Simulation summary

Within r²SCAN, the O atom (of those within 4 Å) whose 1s level changes most at an O vacancy (charge +2) in a-In-Ga-O (cation ratio In:Ga = 2:1) (remark: such values missed their lab check; a learned potential made the glass; some sites aren't minima in HSE06; some sites include a lasting rearrangement of the glass) is found to have a magnitude of the ¹⁷O quadrupole coupling constant C_Q (e²qQ/h), mean of 5 sites bonded to 3 In of 5.26 MHz, a site-averaged magnitude of C_Q for ¹⁷O coordinated to 3 In and 1 Ga (6 sites) of 3.24 MHz and a site-averaged magnitude of C_Q for ¹⁷O coordinated to 1 In and 2 Ga (4 sites) of 5.68 MHz.
Within HSE06 on r²SCAN geometries, the O atom (of those within 4 Å) whose 1s level changes most at an O vacancy (charge 0) in amorphous InGaZnO4 of low density (5.53 g/cm³) (remark: such values missed their lab check; a learned potential made the glass; some sites may ionize in a larger cell; some sites include a lasting rearrangement of the glass) is found to have a ¹⁷O C_Q magnitude (mean of 32 sites) of 4.59 MHz, a ¹⁷O C_Q magnitude (min of 32 sites) of 2.16 MHz, a maximum absolute nuclear quadrupole coupling constant C_Q of oxygen-17 among 32 sites of 6.45 MHz, a spread (1 s.d.) in the absolute value of the nuclear quadrupole coupling constant C_Q of ¹⁷O among 32 sites of 1.00 MHz and a site-averaged magnitude of C_Q for ¹⁷O coordinated to 2 In and 1 Ga (5 sites) of 5.06 MHz.
Within LAK on r²SCAN geometries, the O atom (of those within 4 Å) whose 1s level changes most at an O vacancy holding one H (charge -1; with two electrons trapped on metals) in amorphous Ga-Zn oxide (Ga:Zn = 1:2) (remark: such values missed their lab check; a learned potential made the glass; some sites may ionize in a larger cell; some sites include a lasting rearrangement of the glass; most sites are probably less stable than at charge +1) is found to have a magnitude of the ¹⁷O quadrupole coupling constant C_Q (e²qQ/h), mean of 6 sites bonded to 4 Zn of 1.76 MHz.